{"compound": "orthorhombic Na-Au-Sn compound NaAuSn", "space_group": "Pnma, orthorhombic", "method": "r²SCAN", "perceptual lightness L*": 82, "colour parameter a*": -2, "yellowness (b*)": 3, "CIE 1976 a,b chroma": 4}